When the reaction CCTBA → Co2(CO)5(C6H10)* + CO* (CCTBA = dicobalt hexacarbonyl tert-butylacetylene) at a full inhibitor layer of aniline (bound by aniline → C6H6N* + ½ H2; 5.4 per nm²), less one molecule per cell, on bare Cu(111) slab (lateral cell area 1.48 nm², under 10 Pa of gas) is calculated with transition-state theory on rev-vdW-DF2//r2SCAN+rVV10 (remark: not checked against measurements; a higher saddle may lie on the way; a product has no bond to the surface, and might desorb; a surface atom is drawn up, over an unknown barrier; an unconfirmed saddle; with estimated vibrations), the log10 of the backward rate constant (s⁻¹) at 250 °C is 2.8. We ran transition-state theory on HSE06-D3(BJ)//r2SCAN+rVV10 on the reaction O-H* + CoCp(CO)2 → O-Co(CO)2* + CpH (CoCp(CO)2 = dicarbonyl(cyclopentadienyl)cobalt) at a full inhibitor layer of acetic acid (bound by AcOH + OH* → C2H3O2* + H2O; 0.7 per nm²) on methylated amorphous SiO2 with 2.8 × 10¹⁴ Si-CH3/cm² and 1.4 × 10¹⁴ OH/cm² (SiOCH model) (lateral cell area 1.45 nm², under 10 Pa of gas) (remark: not checked against measurements; one patch of a glass that a learned potential made; the slab may have a lower form; with estimated vibrations) and found that its log10(r_net / s⁻¹) per site at 150 °C, competing reactions neglected is -24.9, its log10(r_net / s⁻¹) per site at 250 °C, competing reactions neglected is -20.4 and its log10(r_net / s⁻¹) per site at 350 °C, competing reactions neglected is -17.2. When MoCl5 adsorbed on a full inhibitor layer of butylamine (bound by BuNH2 → C4H10N* + ½ H2; 5.6 per nm²), less one molecule per cell, on clean TiN (100) facet (lateral cell area: 1.78 nm²) is calculated with transition-state theory on optB88-vdW//r2SCAN+rVV10 (remark: not checked against measurements; with estimated vibrations), the molecular desorption activation energy from the local Arrhenius slope at 400 °C is 2.77 eV, the log10 of the molecular desorption rate constant in s⁻¹ at 250 °C is -7.5, the log10 of the molecular desorption rate constant in s⁻¹ at 400 °C is -1.5 and the log10 of the molecular desorption rate constant in s⁻¹ at 550 °C is 2.3. When the reaction Mo(PhEt)2 → Mo(PhEt)* + PhEt (Mo(PhEt)2 = bis(ethylbenzene)molybdenum) on bare a-HfO2 (lateral cell area: 1.19 nm²) is calculated with r2SCAN+rVV10 (remark: an unconfirmed saddle; one patch of a glass that a learned potential made), the lower bound on the magnitude of the imaginary vibrational frequency at the transition state is 66 cm⁻¹ and the zero-point vibrational energy (ZPVE) correction to the transition-state energy vs separated reactants is 0.02 eV. When tetrakis(dimethylamido)hafnium adsorbed on a full inhibitor layer of imidazole (bound by imidazole → C3H3N2* + ½ H2; 6.1 per nm²), less one molecule per cell, on bare W(110) (1.48 nm² cell, gas at 10 Pa) is calculated with transition-state theory on r2SCAN+rVV10 (remark: not checked against measurements; the inhibitors move aside, over an unknown barrier; with estimated vibrations), the base-10 logarithm of the equilibrium fractional coverage of the intact adsorbate at 250 °C, without reactions is -4.5. When bis(ethylcyclopentadienyl)ruthenium adsorbed on a full inhibitor layer of (dimethylamino)trimethylsilane (bound by SiMe3(NMe2) + H* → SiC3H9* + C2H7N; 2.8 per nm²), less one molecule per cell, on wurtzite CoO(0001) with 5.7 bridging OH per nm² (a model of cobalt's native oxide) (1.40 nm² cell) is calculated with rev-vdW-DF2//r2SCAN+rVV10 (remark: not checked against measurements; this method nearly closes the oxide's gap), the adsorption energy for molecular (undissociated) adsorption, negative if favorable is -0.83 eV. We ran r2SCAN+rVV10 on the reaction HfCp(NMe2)3 → C11H22HfN3* + H* (by C-H scission, on the surface's metal atoms; HfCp(NMe2)3 = (cyclopentadienyl)tris(dimethylamido)hafnium) on Ru(0001), with a quarter layer of O in hcp hollows (2×2) (1.01 nm² cell) (remark: crowded by its periodic images) and found that its Bader charge of the reacting Ru atom at the transition state is 0.12 e, its Bader charge of the reacting C atom at the transition state is -0.36 e and its Bader charge of the reacting H atom at the transition state is -0.01 e. We ran rev-vdW-DF2//r2SCAN+rVV10 on HfCl4 adsorbed on a full inhibitor layer of bis(dimethylamino)dimethylsilane (bound by SiMe2(NMe2)2 + H* → SiC4H12N* + C2H7N; 2.0 per nm²), less one molecule per cell, on amorphous MoO3 with an OH density of 4.1 nm⁻², as a model of native Mo oxide (lateral cell area: 1.46 nm²) (remark: not checked against measurements; one patch of a glass that a learned potential made) and found that its adsorption energy for molecular (undissociated) adsorption, negative if favorable is -1.00 eV. We ran rev-vdW-DF2//r2SCAN+rVV10 on the reaction C3H9OSi* + H* → C3H10OSi at a full inhibitor layer of (dimethylamino)trimethylsilane (bound by SiMe3(NMe2) + H* → SiC3H9* + C2H7N; 2.5 per nm²) on disordered RuO2 adlayer on Ru(0001) with surface OH coverage of 3.8 per nm² (model of native RuOx on Ru) (lateral cell area: 1.57 nm²) (remark: r2SCAN+rVV10 missed its lab check on layers' densities and losses; its electronic state is in doubt; one patch of a glass that a learned potential made) and found that its activation energy barrier is 0.61 eV, its reaction energy excluding product desorption is 0.22 eV, its E_rxn, separated final state is 1.59 eV and its energy required to desorb the gaseous product is 1.38 eV. We ran optB88-vdW//r2SCAN+rVV10 on the reaction MoO2Cl2 → MoO2Cl* + Cl* at a full inhibitor layer of butanethiol (bound by BuSH → C4H9S* + ½ H2; 6.5 per nm²) on clean NiAl (110) facet (lateral cell area: 0.92 nm²) (remark: not checked against measurements; an inhibitor lifts off the surface, over an unknown barrier; from a constrained structure, not a true saddle; includes a rearrangement of the surface; the inhibitors move aside, over an unknown barrier; the top may be a constrained point on the way into the layer) and found that its E_TS relative to the separated reactants is 0.37 eV, its activation barrier relative to the adsorbed state is 1.06 eV and its TS energy on the inhibited surface relative to that on the uninhibited surface, each at its best site is 2.68 eV. When the reaction [C6H5N]H* + ZnEt2 → [C6H5N]ZnEt* + C2H6 (ZnEt2 = diethylzinc) at a full inhibitor layer of aniline (bound by aniline + OH* → C6H6N* + H2O; 4.5 per nm²), less one molecule per cell, on amorphous Al2O3 with 7.2 OH per nm² (1.11 nm² cell) is calculated with optB88-vdW//r2SCAN+rVV10 (remark: not checked against measurements; one patch of a glass that a learned potential made; the slab has a lower form), the reaction energy to the adsorbed products, relative to the separated reactants is -1.01 eV. We ran transition-state theory on r2SCAN+rVV10 on bis(ethylcyclopentadienyl)ruthenium adsorbed on a full inhibitor layer of pinacolborane (bound by HBpin + H* → BC6H12O2* + H2; 1.7 per nm²), less one molecule per cell, on a-Si3N4 surface bearing 4.3 NH2 groups and 4.3 NH groups per nm² (lateral cell area 1.16 nm², under 10 Pa of gas) (remark: not checked against measurements; one patch of a glass that a learned potential made; the slab has a lower form; with estimated vibrations) and found that its base-10 logarithm of the equilibrium fractional coverage of the intact adsorbate at 250 °C, without reactions is -4.4. When the reaction Si-H* + MoCl5 → Si-MoCl4* + HCl on H-terminated Si0.5Ge0.5(100)-(2×1) (one H per dimer atom) (lateral cell area: 1.22 nm²) is calculated with optB88-vdW//r2SCAN+rVV10 (remark: r2SCAN+rVV10 missed its lab check on barriers; one random arrangement of the alloy), the activation barrier relative to the adsorbed state is 0.82 eV and the E_TS relative to the separated reactants is -0.17 eV. We ran r2SCAN+rVV10 on a full inhibitor layer of butanethiol (bound by BuSH + OH* → C4H9S* + H2O) on GaN(0001) surface terminated by OH on three quarters of the top Ga and by H2O on the remaining quarter (A = 1.05 nm², θ = 2.9 molecules nm⁻²) (remark: another form might fill its gaps; the slab has a lower form; this layer may not form) and found that its widest opening diameter with the most weakly bound molecule removed is 5.8 Å, its fraction of surface area covered by the molecules' vdW spheres is 0.63, its diameter of the widest gap between adsorbed molecules is 5.4 Å and its mean height of the topmost atoms of the molecules above the surface is 5.8 Å. We ran r2SCAN+rVV10 on the reaction Ru(EtCp)(dmpd) → C14H19Ru* + H* (by C-H scission, with the H going to the surface's N; Ru(EtCp)(dmpd) = (2,4-dimethylpentadienyl)(ethylcyclopentadienyl)ruthenium) on bare cubic TaN(100), distorted (lateral cell area: 1.54 nm²) (remark: this method missed its lab check on barriers; a higher saddle may lie on the way; a structure isn't fully relaxed; crowded by its periodic images; its electronic state is in doubt; the adsorbed molecule has a nearly broken bond; the ideal slab's distortion is peculiar to this cell) and found that its activation barrier relative to the adsorbed state is 1.67 eV. When the reaction O-H* + Ru(EtCp)2 → O-Ru(EtCp)* + EtCpH (Ru(EtCp)2 = bis(ethylcyclopentadienyl)ruthenium) at a full inhibitor layer of aniline (bound by aniline + OH* → C6H6N* + H2O; 3.3 per nm²) on hydroxylated (0001) face of hexagonal La2O3 at an areal OH density of 10.0 nm⁻² (lateral cell area 1.20 nm², under 10 Pa of gas) is calculated with transition-state theory on r2SCAN+rVV10 (remark: not checked against measurements; from a constrained structure, not a true saddle; the final products' energy is unknown; the slab has a lower form; the surface has many forms, and lower ones may exist; with estimated vibrations), the log10(r_net / s⁻¹) per site at 150 °C, competing reactions neglected is -60.4, the log10(r_net / s⁻¹) per site at 250 °C, competing reactions neglected is -49.2 and the log10(r_net / s⁻¹) per site at 350 °C, competing reactions neglected is -41.5. When the reaction C4H10O3P* + H2O → BuPO3H2 + OH* at a full inhibitor layer of butylphosphonic acid (bound by BuPO3H2 + OH* → PC4H10O3* + H2O; 1.4 per nm²) on amorphous WO3 with 4.1 OH per nm² (a model of tungsten's native oxide) (1.46 nm² cell) is calculated with ωB97M-V//r2SCAN+rVV10 (remark: r2SCAN+rVV10 missed its lab check on layers' densities and losses; an approximate top, which may be no true saddle; an unconfirmed saddle; one patch of a glass that a learned potential made), the activation barrier relative to the adsorbed state is 1.96 eV and the E_TS relative to the separated reactants is 1.40 eV. We ran transition-state theory on r2SCAN+rVV10 on the reaction MoCl5 → MoCl4* + Cl* at a full inhibitor layer of aniline (bound by aniline → C6H6N* + ½ H2; 3.9 per nm²), less one molecule per cell, on Mo(110), with half a layer of O in threefold hollows (2×1) (1.82 nm² cell, gas at 10 Pa) (remark: not checked against measurements; the adsorbed precursor is ionized, so this holds only at about one per cell; with estimated vibrations) and found that its log10 of forward reaction events per site per second at 400 °C, disregarding the reverse reaction is 4.1. When MoCl5 adsorbed on a full inhibitor layer of bis(dimethylamino)dimethylsilane (bound by SiMe2(NMe2)2 → SiC4H12N* + C2H6N*; 1.3 per nm²), less one molecule per cell, on bare C54-TiSi2(001) (1.57 nm² cell) is calculated with r2SCAN+rVV10 (remark: the slab has a lower form), the closest Cl···Ti contact, Cl of the molecule to Ti of the surface is 2.35 Å, the closest Mo···Si contact, Mo of the molecule to Si of the surface is 2.51 Å, the precursor Mo height above the top non-hydrogen atom of the undisturbed layer is -1.3 Å and the adsorbate net charge from Bader analysis is -1.96 e. We ran r2SCAN+rVV10 on MoCl5 adsorbed on a full inhibitor layer of pyridine (bound by pyridine → C5H4N* + ½ H2; 4.2 per nm²) on bare Pt(111) slab (lateral cell area: 1.67 nm²) (remark: not checked against measurements; the adsorbed precursor is ionized, so this holds only at about one per cell) and found that its adsorption energy for molecular (undissociated) adsorption, negative if favorable is -2.30 eV. When tetrakis(dimethylamido)hafnium adsorbed on a full inhibitor layer of (dimethylamino)trimethylsilane (bound by SiMe3(NMe2) + H* → SiC3H9* + C2H7N; 3.4 per nm²) on (OH + H)/Si(100)-(2×1) (1 OH and 1 H per dimer, all OH on the same side of the row) (lateral cell area: 1.18 nm²) is calculated with optB88-vdW//r2SCAN+rVV10 (remark: not checked against measurements), the adsorption energy for molecular (undissociated) adsorption, negative if favorable is -0.80 eV. When the reaction Ru(dmbd)(CO)3 → Ru(dmbd)(CO)2* + CO* (Ru(dmbd)(CO)3 = tricarbonyl(2,3-dimethylbutadiene)ruthenium) on bare Pnma-NiSi(010) (b < a, c) (lateral cell area: 1.13 nm²) is calculated with r2SCAN+rVV10 (remark: this method missed its lab check on barriers; the slab has a lower form), the E_TS relative to the separated reactants is -1.67 eV.